Calculated properties

crystal & space group & method & volume per atom [Å^3/atom] \\
\hline
ordered EuS$_{0.5}$Te$_{0.5}$ & P4/mmm & CHGNet 0.3.0 (machine-learned potential) & 30.9 \\